Computed values

When cubic VGe (P213, cubic) is calculated with r2SCAN meta-GGA, the density is 7.23 g/cm³, the energy above competing phases is 75 meV/atom, the cohesive energy is 4.54 eV/atom and the states at Fermi level is 0.46 per eV per atom.

When a trigonal HfS2(0001)/thortveitite-type Lu2Si2O7(010) stack is calculated with r²SCAN+rVV10, the work of separation is 0.436 J/m², the shortest distance across is 2.80 Å and the interface dipole is -0.0287 eV.

When cubic PbS(110) on SiO2(110) (I-42d), coincidence cell 2 is calculated with r²SCAN+rVV10 with HSE06 band edges, the valence offset (film less substrate) is 3.72 eV and the conduction offset (film less substrate) is -3.67 eV.

We ran r²SCAN+rVV10 on W2C(111) (ζ-Fe2N structure) with a Sn(100) overlayer and found that its work of separation is 2.37 J/m², its work of adhesion (at most twice the metal's surface energy) is 1.19 J/m², its contact angle is 0 degrees and its spacing is 1.59 Å.

When a hexagonal SrCuAs(10-10)/cubic SrTiO3(100) stack is calculated with r²SCAN+rVV10, the work of separation is 0.936 J/m², the shortest distance across is 1.99 Å and the interface dipole is -0.0999 eV.

We ran r²SCAN+rVV10 on a β-Mg2V2O7(001)/tetragonal Cu2ZnGeS4(110) stack and found that its work of separation is 0.413 J/m², its shortest distance across is 1.98 Å and its interface dipole is -0.548 eV.

When a MAX-phase Zr2InN(10-10) contact on orthorhombic Ag3PS4(010) is calculated with r²SCAN+rVV10 with HSE06 band edges (remark: this method failed a lab check: a barrier's change between two metals on one substrate), the electron barrier is 1.30 eV and the hole barrier is 0.998 eV.

When Ti-terminated Ti2SC(0001) (211 MAX structure) with a Bi(0001) overlayer is calculated with r²SCAN+rVV10, the work of separation is 2.53 J/m², the work of adhesion (at most twice the metal's surface energy) is 0.622 J/m², the contact angle is 0 degrees and the spacing is 2.34 Å.

We ran r²SCAN+rVV10 with HSE06 band edges on monolayer PtO2 stacked on monolayer PbI2 (remark: this method failed a lab check: barrier for holes) and found that its hole barrier from the lower sheet into the upper is 1.37 eV.

When a cubic TiN(100) contact on cubic Li2Te(110) is calculated with r²SCAN+rVV10 with HSE06 band edges (remark: this method failed a lab check: a barrier's change between two metals on one substrate), the electron barrier is 0.818 eV and the hole barrier is 2.10 eV.

We ran r²SCAN+rVV10 on F-43m GaAs(100) on Amm2 BaTiO3(100), fit 2 and found that its work of separation is 1.32 J/m², its shortest distance across is 1.87 Å and its interface dipole is 0.155 eV.

We ran r²SCAN+rVV10 with HSE06 band edges on a cubic TiC(100) contact on perovskite GdGaO3(001) (remark: this method failed a lab check: a barrier's change between two metals on one substrate; 4f levels left out) and found that its electron barrier is 2.58 eV and its hole barrier is 3.25 eV.

When monolayer CaFI stacked on monolayer WS2 is calculated with r²SCAN+rVV10 with HSE06 band edges (remark: this method failed a lab check: barrier for holes), the hole barrier from the lower sheet into the upper is 1.19 eV.

We ran r²SCAN+rVV10 on CaI2 on In2Se3-oct and found that its binding energy is 9.43 meV/Å², its spacing is 3.69 Å and its interface dipole is -0.0965 eV.

We ran r²SCAN+rVV10 with HSE06 band edges on a face-centered cubic Ag(111) contact on ε-ZnO2H2(001) (remark: this method failed a lab check: a barrier's change between two metals on one substrate) and found that its electron barrier is 1.99 eV and its hole barrier is 2.93 eV.

When I41/amd YSi2(001) on P63/mcm Sc5Ge3(0001), fit 4 is calculated with r²SCAN+rVV10, the work of separation is 2.60 J/m², the shortest distance across is 2.41 Å and the contact potential is 2.13 eV.